{"compound": "amorphous InGaZnO₄ surface carrying 6.9 × 10¹⁴ OH/cm²", "system": "band of the rock of CH2 bonded to C and Zn (mixed with the rock of CH3 bonded to C; one mode per cell) at the reacting site before the step O-H* + O-ZnEt* → (O)2Zn* + C2H6 (earlier: ZnEt2 binds at O-H and loses Et as C2H6), 1.2 nm² cell", "method": "PBEsol", "remark": "not checked against measurements; one small patch, and a learned potential made the glass", "infrared intensity (per cell, field normal to the surface) [km/mol]": 1.2}
{"compound": "clean Si(001)-2×1", "system": "band of the antisymmetric deformation of SnH3 bonded to Ge (2 modes per cell) at the reacting site after the step SnH4(g) → SnH3* + H* (at neighbouring atoms of two dimers in one row (bare Ge and bare Ge)), 2.4 nm² cell", "method": "rev-vdW-DF2", "remark": "not checked against measurements; the product may have lower forms", "infrared intensity (per cell, field normal to the surface) [km/mol]": 2.7}
{"compound": "bare α-quartz SiO₂(0001), closed by siloxane bridges", "system": "band of the N-C stretch of CH2 bonded to C and N (mixed with the N-C stretch of CH3 bonded to N; the highest in wavenumber of 3 such; 3 modes per cell) at the reacting site after the step Hf(NEtMe)4 → Hf(NEtMe)3* + NEtMe*, 1.4 nm² cell", "method": "r²SCAN+rVV10", "remark": "not checked against measurements; the product may have lower forms", "infrared intensity (per cell, field normal to the surface) [km/mol]": 22}
{"compound": "dimerized Ge(100)-(2×1) slab with one Ge–SH and one Ge–H bond per dimer (all Ge–SH on the same side of the row)", "system": "band of the torsion of CH3 bonded to N (mixed with the skeletal bend at Hf bonded to three N and S; 2 modes per cell) at the reacting site after the step S-H* + Hf(NMe2)4 → S-Hf(NMe2)3* + HNMe2, 1.3 nm² cell", "method": "PBEsol", "remark": "not checked against measurements; the product may have lower forms; rough, from few k-points", "infrared intensity (per cell, summed over both in-plane directions) [km/mol]": 28}
{"compound": "clean Ir(111)", "system": "band of the wag of CH2 bonded to C and Ir (one mode per cell) at the reacting site after the step Pt(MeCp)Me3 → C9H15Pt* + H* (Pt(MeCp)Me3 dissociates at a C-H bond of the ring's methyl), 1.0 nm² cell", "method": "r²SCAN+rVV10", "remark": "not checked against measurements; the product may have lower forms", "infrared intensity (per cell, field normal to the surface) [km/mol]": 1.5}
{"compound": "(2×2)-O/Ru(0001), 0.25 ML in hcp hollow sites", "system": "band of the symmetric Ru-C stretch of CH bonded to two C and Ru (one mode per cell) at the reacting site after the step RuCp2 → Ru(C5H5)* + C5H5*, 1.0 nm² cell", "method": "PBEsol", "remark": "not checked against measurements; the product may have lower forms", "infrared intensity (per cell, field normal to the surface) [km/mol]": 3.7}
{"compound": "hydroxylated α-Al2O3(1-102), with 4.1 terminal OH and 4.1 bridging OH per nm²", "system": "band of the bend of OH bonded to three Al (the 2nd highest in wavenumber of 4 such; one mode per cell) at the reacting site after the step O-H* + SiMe3(NMe2) → O-SiMe3* + HNMe2, 1.2 nm² cell", "method": "PBEsol", "remark": "not checked against measurements; the product may have lower forms; rough, from few k-points", "infrared intensity (per cell, summed over both in-plane directions) [km/mol]": 230}
{"compound": "clean Mo(110)", "system": "band of the symmetric Mo-N stretch of N bonded to two C and two Mo (mixed with the motion of the slab's own bonds; one mode per cell) at the reacting site before the step NMe2* → NMe* + CH3* (earlier: NMe2 is adsorbed alone), 1.1 nm² cell", "method": "rev-vdW-DF2", "remark": "not checked against measurements", "infrared intensity (per cell, field normal to the surface) [km/mol]": 1.8}
{"compound": "NH₂/H-terminated AlN(101̄0) (one NH₂ on each surface Al, one H on each surface N)", "system": "band of the wag of NH2 bonded to Al (mixed with the rock of NH2 bonded to Al; the higher in wavenumber of 2 such; 3 modes per cell) at the reacting site after the step N-H* + MoO2Cl2 → N-MoO2Cl* + HCl, 0.9 nm² cell", "method": "rev-vdW-DF2", "remark": "not checked against measurements; the product may have lower forms", "infrared intensity (per cell, field normal to the surface) [km/mol]": 8.3}
{"compound": "(1̄11) facet of monoclinic HfO₂ hydroxylated to 2.3 terminal and 2.3 bridging OH sites per nm²", "system": "band of the Hf-O stretch of O bonded to two Hf (one mode per cell) at the reacting site after the step O-H* + O-HfCl3* → (O)2HfCl2* + HCl (earlier: HfCl4 binds at O-H and loses Cl as HCl), 1.3 nm² cell", "method": "PBEsol", "remark": "not checked against measurements; the product may have lower forms; less sure, as it couples to atoms that were held", "infrared intensity (per cell, field normal to the surface) [km/mol]": 19}
{"compound": "β-Si₃N₄(0001) (NH₂: 6.0 nm⁻², NH: 6.0 nm⁻²)", "system": "band of the umbrella of CH3 bonded to N (one mode per cell) at the reacting site after the step N-Hf(NH2)(NEtMe)2* + NH3 → N-Hf(NH2)2(NEtMe)* + HNEtMe (earlier: Hf(NEtMe)4 binds at N-H and loses NEtMe as HNEtMe, then NH3 replaces the grafted group's NEtMe with NH2, releasing HNEtMe), 1.5 nm² cell", "method": "r²SCAN+rVV10", "remark": "not checked against measurements; the product may have lower forms", "infrared intensity (per cell, field normal to the surface) [km/mol]": 0.1}